formula, symmetry, case, method, remark, binding energy (positive for attraction) [eV]
cubic copper, Fm3̄m, "pair of substitutional magnesium (replacing copper) and interstitial nitrogen atoms, 108-site supercell, 4.05 Å apart, sharing 1 host neighbour, N beside 6 Cu", PBEsol on rescaled r2SCAN geometries, not checked against measurements, 0.010